Calculations on a two-dimensional crystal of MoReTe4 with DFT-PBE yield a work function of 4.4 eV.

Calculations on a two-dimensional crystal of TaSnSe4 (+1% biaxial strain in its plane) with DFT-PBE yield a work function of 5.4 eV.